Formula, Symmetry, Theory, Transport spin polarization (negative if minority spins dominate) [%], Minimum plasma energy ħω_p over all directions [eV], Largest principal plasma frequency [eV], Resistivity–mean free path product [10⁻¹⁶ Ω m²], ρλ figure of merit along the optimum axis [10⁻¹⁶ Ω m²], Resistivity–mean free path product along the least favorable axis [10⁻¹⁶ Ω m²]
ordered Hf0.25Ti0.75, P6_3/mmc, DFT-r2SCAN, 0.00, 3.60, 3.60, 13.3, 12.1, 14.1